Formula; Space group; Theory; Maximum thickness-shear-mode (TSM) coupling coefficient k² [%]; Maximum effective transverse piezoelectric coefficient e31,f [C m⁻²]; Energy harvesting figure of merit in the optimum orientation [GPa]
CuAl5Se8; C2; r2SCAN; 0.2; 0.10; 0.12